Computed values

At the HSE06 level, O on S's site next to O on S's site in 2H-MoS2 in P63/mmc (2H polytype, at the measured lattice, charge 0, D3h symmetry) shows a mean distance from O to 3 Mo neighbours (for the other of the defect's two O) of 2.049 Å and a mean distance from O to 3 Mo neighbours (for one of the defect's two O) of 2.049 Å.